When the reaction Si-C + HCl → Si-Cl + H-C of one molecule with one Si-C bond in amorphous Si40O40N18C10H14 cell representing SiOCN with 11 at.% H (at one 1.98 Å bond picked for a low product, with the attacked Si bonded to 2 O, 1 N and 1 C, and the leaving C to 2 H and 2 Si at angles of 97°, 109° and 140° to the bond) is calculated with r2SCAN on r2SCAN+rVV10 geometries (remark: not checked against measurements; the glass is a bond-switching model), the energy of the pre-reaction complex relative to the gas-phase molecule and the bare glass is -0.30 eV.

We ran rev-vdW-DF2 on r2SCAN+rVV10 geometries on the reaction Si-Si + H2S → Si-SH + H-Si of one molecule with one Si-Si bond in a-SiC:H with 42 at.% H (modeled as Si40C44H60) (at one 2.47 Å bond picked as typical, with the attacked Si bonded to 3 C and 1 Si, and the leaving Si to 3 C and 1 Si at angles of 101°, 110° and 119° to the bond) (remark: not checked against measurements; the glass is a bond-switching model) and found that its energy of the pre-reaction complex relative to the gas-phase molecule and the bare glass is 2.05 eV.

We ran PBE0-D3(BJ) on r2SCAN+rVV10 geometries on the reaction Ge-Se + NH3 → Ge-NH2 + H-Se of one molecule with one Ge-Se bond in GeSe (amorphous) (at one 2.5 Å bond picked for a low transition state, with the attacked Ge bonded to 2 Se, and the leaving Se to 2 Ge at an angle of 93° to the bond) (remark: not checked against measurements; a learned potential made the glass) and found that its energy of the pre-reaction complex relative to the gas-phase molecule and the bare glass is -0.65 eV.

When the reaction Si-Si + HBr → Si-Br + H-Si of one molecule with one Si-Si bond in amorphous SiOₓ with x = 1.75 (modelled as Si40O70) (at one 2.37 Å bond picked for a low transition state, with the attacked Si bonded to 3 O and 1 Si, and the leaving Si to 3 O and 1 Si at angles of 107°, 110° and 112° to the bond) is calculated with rev-vdW-DF2 on r2SCAN+rVV10 geometries (remark: not checked against measurements; the glass is a bond-switching model), the energy of the pre-reaction complex relative to the gas-phase molecule and the bare glass is -0.07 eV.

We ran rev-vdW-DF2 on r2SCAN+rVV10 geometries on the reaction Si-CH3 + CH3OH → Si-OCH3 + CH4 of one molecule with one Si-CH3 bond in low-k organosilicate glass (SiCOH) with a 1:1 CH3:Si ratio (Si22C22O33H66 supercell) (at one 1.85 Å bond picked for a low transition state, with the attacked Si bonded to 2 O and 2 C, and the leaving C to 3 H and 1 Si at angles of 111°, 111° and 112° to the bond) (remark: not checked against measurements; the glass is a bond-switching model) and found that its energy of the pre-reaction complex relative to the gas-phase molecule and the bare glass is -0.26 eV.

We ran PBE0-D3(BJ) on r2SCAN+rVV10 geometries on the reaction Si-C + H2 → Si-H + H-C of one molecule with one Si-C bond in amorphous Si46N32C26H28 (SiCN:H, [H] = 21 at.%) (at one 2.09 Å bond picked for a low transition state, with the attacked Si bonded to 2 N and 2 C, and the leaving C to 1 H and 3 Si at angles of 101°, 111° and 129° to the bond) (remark: not checked against measurements; the glass is a bond-switching model; this glass's gap and easiest reactions may be those of defects) and found that its energy of the pre-reaction complex relative to the gas-phase molecule and the bare glass is 0.65 eV.

When the reaction Sn-O + H2O → Sn-OH + H-O of one molecule with one Sn-O bond in SnO2 (amorphous) (at one 2.05 Å bond picked as typical, with the attacked Sn bonded to 6 O, and the leaving O to 3 Sn at angles of 102° and 130° to the bond) is calculated with rev-vdW-DF2 on r2SCAN+rVV10 geometries (remark: not checked against measurements; a learned potential made the glass; other bonds change too; the search is unsure in glasses with a metal; includes a lasting rearrangement of the glass), the energy of the pre-reaction complex relative to the gas-phase molecule and the bare glass is 1.73 eV.

When the reaction Hf-O + H2 → Hf-H + H-O of one molecule with one Hf-O bond in HfAl2O5 (amorphous) (at one 2.07 Å bond picked for a low product, with the attacked Hf bonded to 7 O, and the leaving O to 2 Al and 1 Hf at angles of 103° and 104° to the bond) is calculated with rev-vdW-DF2 on r2SCAN+rVV10 geometries (remark: not checked against measurements; a learned potential made the glass; the search is unsure in glasses with a metal), the energy of the pre-reaction complex relative to the gas-phase molecule and the bare glass is 0.68 eV.

We ran rev-vdW-DF2 on r2SCAN+rVV10 geometries on the reaction Si-O + H2S → Si-SH + H-O of one molecule with one Si-O bond in amorphous SiO2 network averaging 1/6 OH group per Si atom (model stoichiometry Si36O75H6) (at one 1.61 Å bond picked for a low transition state, with the attacked Si bonded to 4 O, and the leaving O to 2 Si at an angle of 140° to the bond) (remark: not checked against measurements; the glass is a bond-switching model) and found that its energy of the pre-reaction complex relative to the gas-phase molecule and the bare glass is -0.52 eV.

When the reaction Ge-S + NH3 → Ge-NH2 + H-S of one molecule with one Ge-S bond in GeS2 (amorphous) (at one 2.42 Å bond picked for a low product, with the attacked Ge bonded to 2 S, and the leaving S to 2 Ge at an angle of 89° to the bond) is calculated with PBE0-D3(BJ) on r2SCAN+rVV10 geometries (remark: not checked against measurements; a learned potential made the glass; includes a lasting rearrangement of the glass), the energy of the pre-reaction complex relative to the gas-phase molecule and the bare glass is -0.56 eV.

We ran PBE0-D3(BJ) on r2SCAN+rVV10 geometries on the reaction Si-O + HBr → Si-Br + H-O of one molecule with one Si-O bond in bond-switching model of amorphous SiO2 at normal density (at one 1.64 Å bond picked for a low transition state, with the attacked Si bonded to 4 O, and the leaving O to 2 Si at an angle of 113° to the bond) (remark: not checked against measurements; the glass is a bond-switching model) and found that its energy of the pre-reaction complex relative to the gas-phase molecule and the bare glass is -0.26 eV.

When the reaction Si-O + CH3OH → Si-OCH3 + H-O of one molecule with one Si-O bond in porous carbon-doped oxide (SiCOH) with a methyl-to-silicon ratio of 2:3 (Si27C18O45H54 supercell) (at one 1.63 Å bond picked for a low product, with the attacked Si bonded to 3 O and 1 C, and the leaving O to 2 Si at an angle of 138° to the bond) is calculated with r2SCAN+rVV10 (remark: not checked against measurements; the glass is a bond-switching model), the energy of the pre-reaction complex relative to the gas-phase molecule and the bare glass is -0.39 eV.